Cu3Au-type Pt3Zn
functional: r²SCAN
cell parameter a: 3.895 Å
ρ: 18.28 g/cm3
average nearest-neighbor distance: 2.754 Å
average distance d_avg from Zn to the 12 nearest atoms: 2.754 Å
expt.: a = 3.89 Å (L1_2, stable below about 800 C)

CuGaSnSe4 (I-4), Zn substituting for Ga, 1 in 5
functional: r²SCAN
cell parameter a: 5.606 Å
c-axis length: 11.18 Å
mean dopant–neighbour distance over the 4 closest atoms: 2.454 Å
volume change per atom: -0.274 %